Within r2SCAN+rVV10 on rev-vdW-DF2 geometries, an ordered monolayer of the carboxylic acid C8H8O2 (R-COOH → RCOO* + ½ H2, R = benzyl) on bare Cu(100) substrate (packing density 4.51 molecules/nm², 2 per supercell) (remark: this kind of calculation missed its lab check; such changes were mostly too negative) is found to have a ΔΦ of -0.68 eV.
An ordered monolayer of the carboxylic acid C12H25NO2 (R-COOH → RCOO* + H*, R = 11-aminoundecyl, H* on a surface anion) on bare anatase TiO2(101) (3.45 molecules per nm², 2 per cell) was studied in rev-vdW-DF2 (remark: this kind of calculation missed its lab check; such changes were mostly too negative), where its work function change upon coating (vacuum level shift, no band bending) equals -1.08 eV.
Within BEEF-vdW on rev-vdW-DF2 geometries, an ordered monolayer of the silanetriol C6H8O3Si (O-H* + R-Si(OH)3 → O-Si(OH)2R* + H2O, R = phenyl) on hydroxylated monoclinic ZrO2(-111) at a bridging-OH density of 4.5 nm⁻² (packing density 4.51 molecules/nm², 2 per supercell) (remark: this kind of calculation missed its lab check; such changes were mostly too negative; the silanes aren't cross-linked; includes a rearrangement of the surface) is found to have a work function change upon coating (vacuum level shift, no band bending) of -0.32 eV.
Within BEEF-vdW on rev-vdW-DF2 geometries, an ordered monolayer of the carboxylic acid C11H5F17O2 (R-COOH → RCOO* + ½ H2, R = 1H,1H,2H,2H-perfluorodecyl) on bare Ni(111) substrate (packing density 2.75 molecules/nm², 1 per supercell) (remark: this kind of calculation missed its lab check; such changes were mostly too negative) is found to have a ΔΦ of 0.52 eV.
Within r2SCAN+rVV10 on rev-vdW-DF2 geometries, an ordered monolayer of the sulfonic acid C10H5F17O3S (R-SO3H → RSO3* + H*, R = 1H,1H,2H,2H-perfluorodecyl, H* on a surface anion) on adsorbate-free α-Al2O3(1-102) (packing density 3.08 molecules/nm², 3 per supercell) (remark: this kind of calculation missed its lab check; such changes were mostly too negative) is found to have a work function change upon coating (vacuum level shift, no band bending) of 0.66 eV.
Within rev-vdW-DF2, an ordered monolayer of the phosphonic acid C10H6F17O3P (R-PO(OH)2 → RPO3H* + ½ H2, R = 1H,1H,2H,2H-perfluorodecyl) on bare RuAl(110) (2.66 molecules per nm², 1 per cell) (remark: this kind of calculation missed its lab check; r2SCAN+rVV10's magnetism here may be an artefact; such changes were mostly too negative) is found to have a ΔΦ of -0.71 eV.
Within rev-vdW-DF2, an ordered monolayer of the alkyne C20H38 (R-C≡CH → RCC* + ½ H2, R = octadecyl) on bare Ir(111) (5.24 molecules per nm², 1 per cell) (remark: this kind of calculation missed its lab check; such changes were mostly too negative) is found to have a ΔΦ of -2.63 eV.